rev-vdW-DF2 predicts that the reaction WH2Cp2* → WH2(Cp)* + (Cp)* on W(110) (remark: this method puts whole depositions too far uphill) has a reaction energy with each species adsorbed separately of -0.29 eV. r2SCAN+rVV10//rev-vdW-DF2 predicts that CN(ads) → C(ads) + N(ads) on Mo(321) (remark: not checked against measurements) has a reaction energy with each species adsorbed separately of -0.23 eV. rev-vdW-DF2//r2SCAN+rVV10 gives the reaction MoCl5 → MoCl4* + Cl* at a full inhibitor layer of acetylacetone (enol) (bound by Hacac → C5H7O2* + ½ H2; 2.5 per nm²) on bare Ru(0001) (1.57 nm² cell) (remark: not checked against measurements; the inhibitors move aside, over an unknown barrier) a reaction energy with the products still adsorbed, referenced to the separated reactants of -3.68 eV. HSE06-D3(BJ)//r2SCAN+rVV10 gives the reaction N-H* + RuO4 → N-RuO3(OH)* on a-Si2N2O with NH2, OH and NH surface densities of 1.7, 3.4 and 3.4 nm⁻² (slab cell with a surface area of 1.18 nm²) (remark: not checked against measurements; its edge-sharing tetrahedra may be unusually reactive; one patch of a glass that a learned potential made; the slab has a lower form) a reaction energy with the products still adsorbed, referenced to the separated reactants of 0.36 eV. r2SCAN+rVV10//rev-vdW-DF2 predicts that the reaction Cu(CF3C(O)CC(CF3)O)(vtms)* → Cu(vtms)* + CF3C(O)CC(CF3)O* on Al-terminated θ-CuAl2(001) (vtms: vinyltrimethylsilane, SiC5H12) (remark: this method puts whole depositions too far uphill) has a reaction energy with each species adsorbed separately of -0.51 eV. r2SCAN+rVV10 predicts that the reaction O-H* + GaMe3 → O-GaMe2* + CH4 (GaMe3 = trimethylgallium) on a-SiO2 with a surface OH coverage of 4.1 per nm² (slab cell with a surface area of 1.45 nm²) (remark: not checked against measurements; one patch of a glass that a learned potential made; the slab has a lower form) has a reaction energy with the products still adsorbed, referenced to the separated reactants of -1.79 eV, a ΔE_rxn (separated reactants → separated products) of -1.68 eV and a desorption energy of the gaseous by-product of 0.11 eV. RPBE//rev-vdW-DF2 gives the bond-breaking step that turns adsorbed Ti(NH)I4 into adsorbed Ti(NH)I3 plus iodine adatom on N/Ti-terminated TiN(100) (remark: this method puts whole depositions too far uphill) a reaction energy with each species adsorbed separately of -1.09 eV. optB88-vdW//rev-vdW-DF2 gives the elementary step SiHBr* → SiH* + Br* on Si-terminated MoSi2(10-11) (hexagonal phase) (remark: not checked against measurements; the surface itself rearranges) a reaction energy with each species adsorbed separately of -0.47 eV. r2SCAN+rVV10 predicts that the reaction N-[C2H6ClSi]* + HfCl4 → N-HfCl3* + [C2H6ClSi]Cl at a full inhibitor layer of dichlorodimethylsilane (bound by SiMe2Cl2 + H* → SiC2H6Cl* + HCl; 2.6 per nm²) on amorphous Si3N4, surface groups: 4.3 NH2/nm² + 4.3 NH/nm² (slab cell with a surface area of 1.16 nm²) (remark: not checked against measurements; its edge-sharing tetrahedra may be unusually reactive; one patch of a glass that a learned potential made; the slab has a lower form) has a reaction energy with the products still adsorbed, referenced to the separated reactants of 0.43 eV and a ΔE_rxn (separated reactants → separated products) of 0.68 eV. RPBE//rev-vdW-DF2 predicts that the reaction AlH2(EtCp)* → AlH2* + (EtCp)* on Al/Ir-terminated IrAl(110) (remark: this method puts whole depositions too far uphill; a bond is so stretched that an adsorbate may be little more than its pieces; a pose with a barely broken bond is lower) has a reaction energy with each species adsorbed separately of -0.51 eV. rev-vdW-DF2//r2SCAN+rVV10 gives the ligand transfer F* + HCOOH → HCOO* + HF, which hands HCOO to a top Al atom (originally bonded to 3 O and 3 F) on fluorinated α-Al2O3(0001), with 15.3 F per nm² (1.37 nm² cell) (remark: not checked against measurements; the ligand ends on another atom) a ΔE_rxn (separated reactants → separated products) of 0.68 eV. rev-vdW-DF2 predicts that formation of cyclo[CH2CHCHCHCHCHCHCH]* and H* from cyclo[CH2CHCHCH2CHCHCHCH]* on the Cu(111) facet (remark: not checked against measurements) has a reaction energy with each species adsorbed separately of -0.16 eV. RPBE//rev-vdW-DF2 gives the surface reaction SiCl2N(C(CH3)(NCH(CH3)2))(CH(CH3)2)(ads) → SiClN(C(CH3)(NCH(CH3)2))(CH(CH3)2)(ads) + Cl(ads) on δ-Ni2Si(100) with Ni termination (lattice parameters b < a < c) (remark: not checked against measurements) a reaction energy with each species adsorbed separately of -0.52 eV.